NiAg2Cu4(100) surface in I4mm, tetragonal, 6.9 Å film / TM / N(E) within ~0.2 eV of E_F: 0.476 states/eV per atom
Na2AuCoO4 in Amm2, orthorhombic, neutral interstitial O (O_i), 32-atom cell / r²SCAN+rVV10 (remark: not the ground state; doubtful) / total magnetization of the cell: 8 μB / maximum local spin moment: 1.620 μB